{"formula": "hexagonal CaLaRh4In2", "sg": "P-6m2", "case": "(11-20) slab, 11.3 Å slab", "xc": "HSE06", "remark": "doubtful: it includes the strain energy of another functional's geometry", "surface energy [J/m²]": 1.13}
{"formula": "orthorhombic K2FeC4O4", "sg": "Fddd", "xc": "HSE06", "computed widest gap near the Fermi level [eV]": 4.732, "computed gap between filled and empty levels [eV]": 4.732}
{"formula": "Mn2Zn5", "case": "(001)-oriented film, thickness ≈ 10 Å, indexed as {11-23} in the underlying hexagonal cell, Fe substituted for the outermost Mn", "xc": "LDA", "work function [eV]": 3.63}
{"formula": "monoclinic ordered W0.5Mo0.5VSe4", "sg": "Cm", "xc": "rev-vdW-DF2", "density of states within about 0.4 eV of the Fermi level [states/eV per atom]": 0.447, "energy of mixing from WV3Se8 and WMo3Se8 in the Cm structure [meV/atom]": 0.478}
{"formula": "monoclinic Ga2Al3BAs6", "sg": "Pm", "case": "neutral Al vacancy (site 2 of 3), 24-atom supercell", "xc": "mBJ", "computed widest gap near the Fermi level [eV]": 0.769, "computed gap between filled and empty levels [eV]": 0.000}
{"formula": "CsCO", "sg": "I4/mmm", "xc": "HSE06", "volume [Å³ per atom]": 21.9}
{"formula": "cubic PtAu7", "sg": "Fm-3m", "case": "neutral Au on the Pt site, 32-atom supercell", "xc": "r²SCAN", "density of states within about 0.4 eV of the Fermi level [states/eV per atom]": 0.261}
{"formula": "PdAu5In2", "sg": "Pbam", "xc": "SOGGA11", "density of states within about 0.4 eV of the Fermi level [states/eV per atom]": 0.355}
{"formula": "NbPt3Al2", "sg": "P4/mmm", "case": "(110) surface, 8.0 Å film", "xc": "r2SCAN+SOC", "remark": "doubtful: it includes the strain energy of another functional's geometry", "surface energy [J/m²]": 1.86}
{"formula": "Cs2IrFCl5", "sg": "I4mm", "case": "neutral F interstitial, 36-atom cell, from the pure elements", "xc": "r²SCAN", "formation energy [eV]": -0.89}
{"formula": "monoclinic Pt2Ni5", "sg": "C2/m", "case": "(001) slab, 11.3 Å slab", "xc": "MEAM (force field)", "surface energy [J/m²]": 1.84}
{"formula": "orthorhombic Rb4I3BrF4", "sg": "Amm2", "xc": "SevenNet-l3i5 (machine-learned potential)", "bulk modulus [GPa]": 17}
{"formula": "tetragonal VCu2", "sg": "I4/mmm", "case": "(101) slab, 9.8 Å slab", "xc": "HSE06", "remark": "doubtful: it includes the strain energy of another functional's geometry", "surface energy [J/m²]": 2.06}
{"formula": "hexagonal Hf6MnAsP", "sg": "P-6", "xc": "MACE-MPA-0 (machine-learned potential)", "shear modulus (Hill average) [GPa]": 53.29, "Young's modulus (Hill average) [GPa]": 141.8, "highest zone-centre vibration of the computed cell [cm⁻¹]": 209.3, "energy of mixing from Hf6MnAs2 and Hf6MnP2 in the P-62m structure [meV/atom]": -1.454, "Poisson's ratio (Hill average)": 0.331, "longitudinal speed of sound in a polycrystal [km/s]": 4.132}
{"formula": "stishovite (SiO2)", "sg": "P42/mnm", "case": "(001) surface, 9.4 Å film", "measured": "SiO2 (amorphous): electron affinity = 0.9 eV (298 K)", "xc": "MVS", "electron affinity [eV]": 3.29}
{"formula": "VPdNi6", "sg": "P4/mmm", "case": "neutral Ni-on-Pd antisite, 32-atom cell, from the pure elements", "xc": "PET-OMat-S (machine-learned potential)", "formation energy [eV]": 0.03}
{"formula": "trigonal Zr2TiMo3N6", "sg": "P312", "case": "neutral Ti on the Mo site (site 1 of 3), pure-element reservoirs, 36-atom supercell", "xc": "PET-OMat-S (machine-learned potential)", "formation energy [eV]": -2.17}
{"formula": "rhombohedral InSb2Se", "sg": "R3m", "case": "ultrathin sheet, 2-layer slab", "xc": "LDA", "density of states within about 0.2 eV of the Fermi level [states/eV per atom]": 0.384}
{"formula": "Zr2CrTi2Mn", "sg": "Cmcm", "xc": "HSE06", "remark": "doubtful: it relaxed to a cell whose proportions differ from the given one's by over 8%", "volume [Å³ per atom]": 16.8}
{"formula": "LuPtP", "sg": "P-6m2", "case": "(11-20) surface, 6.1 Å film", "xc": "HSE06", "remark": "doubtful: it includes the strain energy of another functional's geometry", "surface energy [J/m²]": 1.51}
{"formula": "ZrSeTe", "case": "sheet", "xc": "rev-vdW-DF2", "work function [eV]": 5.05}
{"formula": "orthorhombic Sr2Ir3AuGa4", "sg": "C222", "case": "Pb at the Ga position (site 1 of 3), 1/12 substitution", "xc": "PET-OMAD-S (machine-learned potential)", "substitution energy [eV]": 1.38}
{"formula": "rutile titanium dioxide", "sg": "P42/mnm", "case": "Br at the O position, 1/32 substitution", "measured": "undoped TiO2 (rutile, P42/mnm): band gap = 3.0 eV (direct)", "xc": "HSE06", "remark": "doubtful: the cell isn't fully relaxed", "computed widest gap near the Fermi level [eV]": 2.148, "computed gap between filled and empty levels [eV]": 1.112, "net spin moment of the cell [μB]": 1, "largest spin moment on one atom [μB]": 0.691}
{"formula": "tetragonal ZnAl5S8", "sg": "I-4m2", "case": "neutral Zn on the S site (next to 3 Al and 1 Zn), pure-element reservoirs, 28-atom supercell", "xc": "vdW-DF2", "remark": "doubtful: it includes the strain energy of another functional's geometry", "formation energy [eV]": 4.26}
{"formula": "orthorhombic BaGd2CoO5", "sg": "Immm", "case": "Ni at the Co position, 1/4 substitution", "xc": "PBEsol", "lattice constant a [Å]": 3.700, "lattice constant b [Å]": 5.771, "lattice constant c [Å]": 11.44, "mean distance from the doped site to its 2 nearest neighbours [Å]": 1.873, "change in volume per atom [%]": -0.134}
{"formula": "tetragonal HoAu2", "sg": "I4/mmm", "case": "(001) slab, 9.0 Å slab", "xc": "PBEsol+SOC", "remark": "doubtful", "density of states within about 0.2 eV of the Fermi level [states/eV per atom]": 1.497}
{"formula": "cubic NbW2Mo", "sg": "F-43m", "case": "Ta at the W position (next to 4 Mo and 4 W), 1/16 substitution", "xc": "r2SCAN+SOC", "substitution energy [eV]": -0.20}
{"formula": "tetragonal YRh2GaSi", "sg": "P4/nmm", "xc": "r²SCAN", "density of states within about 0.4 eV of the Fermi level [states/eV per atom]": 0.537}
{"formula": "tetragonal CuAuSn", "sg": "I4/mmm", "xc": "r2SCAN+D3(BJ)-ATM", "density of states within about 0.4 eV of the Fermi level [states/eV per atom]": 0.281}
{"formula": "orthorhombic Ni6Cu7Al", "sg": "Amm2", "case": "Au at the Ni position (site 6 of 6), with 16.7% gold", "xc": "BEEF-vdW", "density of states within about 0.4 eV of the Fermi level [states/eV per atom]": 0.844, "largest spin moment on one atom [μB]": 0.000}
{"formula": "triclinic ordered Ag2ZnSn0.5Si0.5O4", "sg": "P1", "xc": "PBEsol", "volume [Å³ per atom]": 13.6}
{"formula": "cubic MgFe3C", "sg": "Pm-3m", "case": "neutral Fe vacancy, pure-element reservoirs, 35-atom supercell", "xc": "MACE-MPA-0 (machine-learned potential)", "formation energy [eV]": 0.80}